According to optB86b-vdW on r2SCAN geometries, vacancy-mediated migration of Sc in tantalum carbide in #225 (substitutional on the Ta site, paired with a Ta vacancy, chemical potentials limited by the elemental phases or spontaneous vacancy formation, competing compounds neglected) (remark: the same calculation in r2SCAN missed its lab check; a saddle isn't fully relaxed; diffusion in real samples may be far faster) has an activation energy for diffusion including vacancy formation in the tantalum-rich limit of 8.85 eV and an activation energy for diffusion including vacancy formation in the carbon-rich limit of 8.26 eV.

At the r2SCAN on HSE06 geometries level, Ca on the Ga site (Ca(Ga)) in gallium nitride (charge 0, spin 1/2, about Cs symmetry, nucleus: Ca with 4 N at 2.20 to 2.26 Å, part of the defect, 2.26 Å from the atom with the most spin) shows a ⁴³Ca nuclear quadrupole coupling constant of -2.86 MHz and a spin-up minus spin-down electron count in the atom's Voronoi cell of 0.037 electrons.

According to r2SCAN on HSE06 geometries, Zr on the Al site (Zr(Al)) in aluminum nitride (charge 0, spin 1/2, about Cs symmetry, nucleus: N with 3 Al at 1.85 to 1.87 Å and 1 Zr at 2.13 Å, 2.13 Å from the atom with the most spin) (remark: in a test radical the isotropic part was over 25% off the all-electron value) has an a_iso(¹⁴N) of 1.67 MHz and a nitrogen-14 anisotropic hyperfine parameter (A∥ − a)/2 of 2.05 MHz.

At the r2SCAN on r2SCAN+rVV10 geometries level, an unsupported 6-cation-layer HfO₂ (100) slab cleaved from the centrosymmetric orthorhombic Pbcn phase (indices based on a 4.9 × 5.7 × 5.2 Å unit cell, -3% in-plane biaxial strain, no adsorbates) (remark: not checked against measurements; it may have no barrier to the lower form; only metastable) shows a γ_surf (mean of both faces, relative to the equally strained crystal) of 2.27 J m⁻², an energy relative to the unstrained bulk monoclinic (P21/c) phase of 800.1 meV per cation and a vacuum-level difference ΔE_vac between the two sides (absolute value) of 0.25 eV.

At the r2SCAN with half a core hole level, an O atom (neighbours Zn at 1.91 Å (which has 4 O), Zn at 1.93 Å (4 O), Zn at 2.02 Å (4 O), Zn at 2.03 Å (4 O)) in amorphous Ga-Zn oxide (Ga:Zn = 1:2) (defect-free, quenched sample 7, 1 eV broadening, energy scale calibrated to ZnO's measured peak) (remark: such values missed their lab check; a learned potential made the glass) shows a photon energy at which the O K-edge absorption cross section first reaches 0.25 Mb of 532.22 eV, an O K-edge XAS centroid (528–548 eV) of 539.01 eV, a photon energy of the 1st of 3 absorption maxima at the oxygen K edge of 536.8 eV, an O K-edge NEXAFS peak energy (2nd peak out of 3) of 544.4 eV and an energy of the 3rd of 3 absorption maxima at the oxygen K edge of 546.6 eV.

At the HSE06 on r2SCAN geometries level, GaP (F-43m) at a substitutional Te doping level of 7.7×10²⁰ cm⁻³ (P-site dopant fraction x = 3.12%) (regularly spaced neutral dopants, constrained to the pristine r2SCAN cell, no SO coupling) (remark: not checked against measurements) shows a Fermi-surface band velocity as a fraction of the undoped band's, corrected for folding by the dopant superlattice of 1.03, a Bloch character of the unfolded band at the Fermi energy of 88 %, a Te-projected weight of the band at E_F of 2.8 % and a fraction of the band on the replaced host atom prior to doping, at the Fermi surface of 1.2 %.

According to r2SCAN+rVV10, the band of the O-H stretch of weakly hydrogen-bonded OH bonded to two Al (3 modes per cell) at the reacting site after the step O-H* + HfBr4 → O-HfBr3* + HBr on hydroxylated α-Al2O3(0001), with 15.3 bridging OH per nm² (1.4 nm² cell) (remark: the product may have lower forms) has an average bond length for the stretching mode of 0.965 Å, a Cartesian interatomic force constant along the bond of 46.8 eV/Å² and a H-bond contact distance between H and Br of 2.39 Å.

According to r2SCAN+rVV10, a 6-atom Rh cluster on Si(111), with one CH3 on each top Si atom (lowest form found, unreacted with the surface) (remark: this method missed its lab check; may include a change of the surface itself; an atom lies within the surface; the lowest form lies wholly beneath the top layer; the flat form isn't level) has an E_b/n relative to isolated adatoms (positive = attractive) of 0.94 eV and an E_(N−1) + E_1 − E_N (adsorbed clusters and isolated adatom) of 1.10 eV.

According to r2SCAN+rVV10//rev-vdW-DF2, adsorbed HCp on the (110) surface of RuAl terminated by both aluminum and ruthenium (remark: the same calculation in rev-vdW-DF2 missed its lab check; the slab's lower magnetic state isn't used) has a binding energy to the surface (negative if bound) of -2.26 eV and a formation energy relative to CH₄(g) and H₂(g) of 4.50 eV.

At the PBE0-D3(BJ)/SMD//B3LYP-D4 with no outer waters and a literature proton hydration energy level, the aqueous [WCl₅(H₂O)]⁰/⁻ redox couple (remark: the same calculation in ωB97M-V/SMD missed its lab check; the method's mean absolute error on like measurements is 0.38 V; a species may have a lower form) shows a standard redox potential (vs. SHE) of 0.79 V.

At the r2SCAN level, a (111)-oriented surface of gallium phosphide in #216 (Ga termination, P site 0.71 Å deeper than the outermost atom, 18.9 Å slab with P-terminated back face, cleaved at a 2.36 Å interplanar gap, geometry optimized with 1×1 periodicity) (remark: may depend on the slab's thickness) shows a z − z_bulk (z along the outward surface normal) of 0.04 Å, a lateral displacement relative to the bulk-terminated position of 0.00 Å, a q_Bader of -0.88 e, a closest P-Ga contact of 2.335 Å and a local magnetic moment of 0.02 μ_B.

At the RPBE ΔSCF on r2SCAN+rVV10 geometries level, an O atom (in C3NiO3; bonded to C; O-C 1.13 Å) of the adsorbed product of the step Ni(CO)4 → Ni(CO)3* + CO* on adsorbate-free Pt (111) facet (θ = 0.94 nm⁻²) (remark: not checked against measurements; the program warned about the relaxation's electronic state; the product may have lower forms; a charge-transfer final state, so the main line may lie higher) shows an O 1s binding energy shift relative to O bonded to C in gas-phase Ni(CO)₄ (work function of the adsorbate-free surface added) of -1.91 eV.